Computed values

With r²SCAN+rVV10, we obtain for SrSn$_{2}$Sb$_{2}$ [R$\bar{3}$m, No. 166] a modulus of rigidity (G) of 28.9 GPa, an E of 70.2 GPa, a transverse contraction ratio of 0.21, a mass density of 5.88 g cm⁻³, a bulk modulus of elasticity of 39.8 GPa and a universal elastic anisotropy (A$_{U}$) of 1.4. Calculations on TlAgCoCl4 [I-4] with r²SCAN+U+rVV10 yield a modulus of the Co atomic spin moment with SO coupling of 2.60 Bohr magnetons and a total spin moment (SOC included) of 3.00 μB per formula unit. With r2SCAN, we obtain for Sc$_{5}$NiIn$_{2}$ [Pbam, No. 55] a mean atomic volume of 21.5 Å³/atom. With r2SCAN, we obtain for HfMnRh$_{4}$Zn$_{2}$ [P4/mmm, No. 123] a magnetic moment of 0.00 Bohr magnetons per atom.